At the RPA+ on HSE06's orbitals level, interstitial calcium (Caᵢ) diffusion in AlN (aluminium nitride) (+2 charge state) (remark: this method missed its lab check) shows an Em in the (0 0 1) plane of 0.77 eV.
According to DFT-r2SCAN, interstitial fluorine (Fᵢ) diffusion in ordered zinc-blende Si₀.₅Ge₀.₅ (+1 charge state) (remark: At the lowest form or the saddle a carrier is only weakly bound, and spreads over much of the supercell; not checked against measurements) has an activation energy for 3D migration of 1.07 eV.
At the DFT-r2SCAN level, the phosphorus–vacancy pair moving on the arsenic sublattice in GaAs (gallium monoarsenide) (+1 charge state) (remark: this method missed its lab check) shows an activation energy for 3D migration of 2.58 eV.
At the RPA+ on HSE06's orbitals level, C migration by the interstitial mechanism in ZnO (wurtzite, charge +2) (remark: this method missed its lab check) shows an Em in the (0 0 1) plane of 1.03 eV.
According to DFT-HSE06, Zn migration by the interstitial mechanism in GeO2 (P3121) (α-quartz, charge +2) has a migration energy (Em) parallel to [0 0 1] of 0.21 eV.
According to CCSD(T) embedded in RPA+, interstitial fluorine (Fᵢ) diffusion in GaP (gallium monophosphide) (-1 charge state) (remark: The region's orbitals weren't clearly set apart from the rest in both structures, so the two regions may not be alike; not checked against measurements) has an activation energy for 3D migration of 1.09 eV.
At the RPA+ on HSE06's orbitals level, interstitial magnesium (Mgᵢ) diffusion in AlAs (aluminium arsenide) (+2 charge state) shows an activation energy for 3D migration of 1.06 eV.
According to DFT-HSE06, Ge migration by the interstitial mechanism in In2O3 (Ia-3) (bixbyite, charge +4) (remark: r2SCAN's barrier changed by -0.67 eV from the smaller supercell to the larger, so it may not be converged in the cell's size) has a migration barrier for 3D diffusion of 1.16 eV.
At the DFT-r2SCAN level, Ru migration by the interstitial mechanism in HfO2 (Pca21) (polar orthorhombic, charge +2) shows a migration energy (Em) parallel to [0 0 1] of 3.60 eV, an activation barrier for migration along the (0 1 0) plane (upper bound) of 4.07 eV and an upper limit of the migration energy for three-dimensional diffusion of 4.83 eV.
According to DFT-r2SCAN, interstitial manganese (Mnᵢ) diffusion in Ge (germanium) (+2 charge state, unpaired electrons: 5) has a migration barrier for 3D diffusion of 0.50 eV.
At the DFT-r2SCAN level, the tin–vacancy pair moving on the aluminum sublattice in Al (aluminium) shows a migration barrier for 3D diffusion of 0.89 eV, a highest transition-state energy among solute hops of 0.44 eV, a diffusivity activation energy EA of 1.38 eV, a vacancy formation energy E_f of 0.79 eV and a solute-vacancy binding energy (positive when binding is favorable) of 0.30 eV. In the lab, Al (phase not stated) shows an activation energy of diffusion of 119.3 kJ/mol, or 1.236 eV (polycrystal, for Sn, 673 to 873 K).
At the r²SCAN on a learned potential's paths level, silicon vacancy (v_Si) diffusion in ordered Ge₀.₂₅Si₀.₇₅ (P4̄m2) (path: the easiest) shows an E_mig of 0.34 eV.
According to RPA+ on HSE06's orbitals, Ag migration by the interstitial mechanism in TiO2 (rutile, charge +2, unpaired electrons: 1) (remark: The test that the top is a first-order saddle didn't settle; this method missed its lab check) has an energy barrier to migration along [0 0 1] of 0.41 eV.
At the r²SCAN+rVV10 on a learned potential's paths level, cadmium vacancy (v_Cd) diffusion in ordered Hg₀.₄Cd₀.₆Se₀.₂S₀.₈ (I4̄m2) (ion charge: 2, path: the easiest) shows an E_mig of 0.76 eV.
According to DFT-r2SCAN, Cl migration by the interstitial mechanism in Si2N2O (orthorhombic, charge +1) (remark: this method missed its lab check) has an energy barrier to migration along [0 0 1] of 0.76 eV.
According to r²SCAN+U on a learned potential's paths, O migration by the vacancy mechanism in α-Sr2VO4 (I4/mmm) (charge: -2, path: the easiest) has an E_mig of 0.47 eV.